We ran r2SCAN on H in an interstitial position in CoSi2 in Fm-3m, No. 225 (H2 partial pressure of 1 bar, provided no compound precipitates) (remark: not checked against measurements) and found that its log10 of the solubility in H atoms per host atom (100 °C) is -15.7, its log10 of the solubility in H atoms per host atom (400 °C) is -10.0 and its log10 of the solubility in H atoms per host atom (800 °C) is -7.3.